Task: estimate the HSE06 hybrid DFT result for a Ge-on-Y substitution in YAl3N4 (Cm) (ordered phase of the alloy).
Answer: distance from the Ge atom to its nearest neighbour, N (charge +1) 1.84 Å and displacement of the Ge atom from the lattice site (charge +1) 0.04 Å